Simulation summary

## gaseous WPhCl5
PBE0-D3(BJ) results
coordination bond length W-C, central atom to ligand: 2.135 Å
closest W-Cl separation between the central atom and its ligands: 2.274 Å
longest center-to-ligand W-Cl distance: 2.318 Å
q(W) of the central atom, IAO: 1.40 e
Bader charge of the central W atom: 2.54 e

## gaseous W(CO)2(NO), name: dicarbonyl(nitrosyl)tungsten
ωB97X-D3(BJ) results
W–C distance (center to ligand): 1.948 Å
W-N internuclear distance: 1.792 Å
bond angle ∠(C–W–C): 83 °
narrowest C–W–N angle: 93 °
largest C–W–N bond angle: 101 °